Simulation summary

| compound | symmetry | functional | result |
|---|---|---|---|
| Ti₄VIr₃ | Pmmm | DFT (r2SCAN) | DOS at the Fermi level (SOC included) 0.54 per eV per atom; cohesive energy E_c including the spin-orbit interaction 6.09 eV per atom |
| PdIrSe4 | P2/m | r2SCAN+rVV10 | DOS at the Fermi level (SOC included) 0.29 per eV per atom |
| CaPt5As2 | Immm | DFT (r2SCAN) | DOS at the Fermi level (SOC included) 0.41 per eV per atom |
| Ti₄SnSiN₂ | P6̄m2 | DFT (r2SCAN) | DOS at the Fermi level (SOC included) 0.52 per eV per atom |